Simulation summary

With PBE, we obtain for ordered In<sub>0.5</sub>Al<sub>0.5</sub>P (P-4m2) (-1% equibiaxial strain in (001)) a relative change in the (001) interplanar spacing of 1.023 %.
Calculations on Ba2Cd2BiAsF2 (P4mm) (-0.5% biaxial strain in the (001) plane) with PBE yield a relative change in the (001) interplanar spacing of 0.577 %.
With PBE, we obtain for strontium ruthenium niobium oxide (Sr<sub>2</sub>RuNbO<sub>6</sub>) (I4/m) (+1.5% equibiaxial strain in (001)) a relative change in the (001) interplanar spacing of -0.952 %.
With PBEsol, we obtain for barium lithium scandium oxide (Ba<sub>2</sub>LiScO<sub>4</sub>) (P4/mmm) (+1% equibiaxial strain in (001)) a relative change in the (001) interplanar spacing of -0.452 %.